Simulation summary

Compound; Space group; System; Theory; Remark; Result
LaInS3; Pnma; Mg on In's site, in the growth that favours it most; r²SCAN with HSE06 band edges; further charges may be stable; formation energy E_f of the defect with charge -1 for a Fermi level at the top of the valence band 1.22 eV
RbSbS2; P-1; Sb on S's site, site 2i at 0.29 0.38 0.62, in the growth that favours it most; r²SCAN+rVV10 with HSE06 band edges; -; "formation energy E_f of the defect with charge +3 for a Fermi level at the top of the valence band -1.31 eV; formation energy E_f of the defect with charge +2 for a Fermi level at the top of the valence band -0.22 eV; formation energy E_f of the defect with charge +1 for a Fermi level at the top of the valence band 0.47 eV; formation energy E_f of the defect with charge 0 for a Fermi level at the top of the valence band 1.51 eV; formation energy E_f of the defect with charge -1 for a Fermi level at the top of the valence band 2.87 eV"
Cu2HgS4Sn; I-42m; V_Sn, in the growth that favours it most; r²SCAN with HSE06 band edges; -; "formation energy E_f of the defect with charge +2 for a Fermi level at the top of the valence band 2.31 eV; formation energy E_f of the defect with charge +1 for a Fermi level at the top of the valence band 2.61 eV; formation energy E_f of the defect with charge 0 for a Fermi level at the top of the valence band 3.12 eV; formation energy E_f of the defect with charge -1 for a Fermi level at the top of the valence band 3.53 eV"
C6H3Cl2OTl; P21/c; S_O, in equilibrium with the phases into which the crystal would decompose; r²SCAN+rVV10 with HSE06 band edges; Its formation energy is below zero at every Fermi level, so either the crystal takes up this defect in bulk, or a competing phase that would limit it isn't listed; "formation energy E_f of the defect with charge 0 for a Fermi level at the top of the valence band -0.23 eV; formation energy E_f of the defect with charge -1 for a Fermi level at the top of the valence band 3.67 eV; formation energy E_f of the defect with charge -2 for a Fermi level at the top of the valence band 8.06 eV"
ordered ZnGeAs0.5P1.5; C2; V_As, in the growth that favours it most; r²SCAN with HSE06 band edges; further charges may be stable; "formation energy E_f of the defect with charge 0 for a Fermi level at the top of the valence band 1.74 eV; formation energy E_f of the defect with charge -1 for a Fermi level at the top of the valence band 2.40 eV"
rutile GeO2; P42/mnm; As on Ge's site, in the growth that favours it most; r²SCAN with HSE06 band edges; further charges may be stable; "formation energy E_f of the defect with charge +1 for a Fermi level at the top of the valence band -2.01 eV; formation energy E_f of the defect with charge -1 for a Fermi level at the top of the valence band 5.41 eV"
Ba2GeSb4S10; P42/mbc; La on Ba's site, in the growth that favours it most; r²SCAN+rVV10 with HSE06 band edges; further charges may be stable; "formation energy E_f of the defect with charge +1 for a Fermi level at the top of the valence band -0.67 eV; formation energy E_f of the defect with charge -1 for a Fermi level at the top of the valence band 2.15 eV"
As2LaP3; P21/m; N_P, site 2e at 0.28 0.25 0.93, in the growth that favours it most; r²SCAN with HSE06 band edges; -; "formation energy E_f of the defect with charge 0 for a Fermi level at the top of the valence band 1.38 eV; formation energy E_f of the defect with charge -1 for a Fermi level at the top of the valence band 1.79 eV; formation energy E_f of the defect with charge -2 for a Fermi level at the top of the valence band 2.19 eV"
LaOSbZn; P4/nmm; Sb_O, in the growth that favours it most; r²SCAN with HSE06 band edges; -; "formation energy E_f of the defect with charge +1 for a Fermi level at the top of the valence band 4.48 eV; formation energy E_f of the defect with charge 0 for a Fermi level at the top of the valence band 5.00 eV; formation energy E_f of the defect with charge -1 for a Fermi level at the top of the valence band 5.14 eV"
Al2As4Ca3; C2/c; Al_i, in the growth that favours it most; r²SCAN with HSE06 band edges; -; "formation energy E_f of the defect with charge +3 for a Fermi level at the top of the valence band 0.36 eV; formation energy E_f of the defect with charge +2 for a Fermi level at the top of the valence band 1.02 eV; formation energy E_f of the defect with charge +1 for a Fermi level at the top of the valence band 1.94 eV; formation energy E_f of the defect with charge 0 for a Fermi level at the top of the valence band 3.10 eV; formation energy E_f of the defect with charge -1 for a Fermi level at the top of the valence band 4.38 eV"
In2S5Zn2; R3m; V_S, site 3a at 0 0 0.95, in the growth that favours it most; r²SCAN+rVV10 with HSE06 band edges; "further charges may be stable; The perfect crystal gains by a distortion that a defect or a carrier set off in another calculation, so it is probably unstable at 0 K, and these numbers are for the undistorted form"; "formation energy E_f of the defect with charge +2 for a Fermi level at the top of the valence band 1.08 eV; formation energy E_f of the defect with charge +1 for a Fermi level at the top of the valence band 1.51 eV; formation energy E_f of the defect with charge 0 for a Fermi level at the top of the valence band 1.56 eV"
Ag2Al2TeS3; C2; Te on Al's site, in the growth that favours it most; r²SCAN with HSE06 band edges; -; "formation energy E_f of the defect with charge +2 for a Fermi level at the top of the valence band 1.72 eV; formation energy E_f of the defect with charge +1 for a Fermi level at the top of the valence band 1.30 eV; formation energy E_f of the defect with charge 0 for a Fermi level at the top of the valence band 2.44 eV; formation energy E_f of the defect with charge -1 for a Fermi level at the top of the valence band 3.96 eV; formation energy E_f of the defect with charge -2 for a Fermi level at the top of the valence band 6.22 eV; formation energy E_f of the defect with charge -3 for a Fermi level at the top of the valence band 9.21 eV"